DFT results

BaNd2CuO5 (P4/mbm, #127); r²SCAN (remark: 4f levels left out); E_above_hull 0.0 meV per atom; ρ_calc 7.19 g cm⁻³; net magnetisation without the 4f contribution 1 μB per formula unit
Ga2V2O7 (C2/c, #15); r²SCAN+U; E_above_hull 77 meV per atom; ρ_calc 4.48 g cm⁻³